DFT results

Formula & Theory & Shortest adsorbate-to-substrate C–Ir bond distance [Å] & r$_{max}$(C–C), adsorbate-internal bonds [Å] & Longest intra-adsorbate C-H bond length [Å] \\
\hline
CHCH2CH2C adsorbed on Ir(111) & rev-vdW-DF2 & 1.98 & 1.54 & 1.11 \\